First-principles data

| Compound | Case | Theory | Remark | Coadsorption energy E<sub>coads</sub> of both reactant molecules (negative = bound) [eV] |
|---|---|---|---|---|
| α-cristobalite SiO2(101) with 4.9 single silanols per nm² | etch step (*CH2)SiF2(CH3) + HF(g) + NH3(g) → *CH3 + NH3(g) + SiF3(CH3)(g) (HF breaking the last Si-C back bond, with NH3 as the proton's relay), 1.63 nm² cell | rev-vdW-DF2//r2SCAN+rVV10 | not checked against measurements; a lower adsorbed state, with the proton already passed, may exist | -1.47 |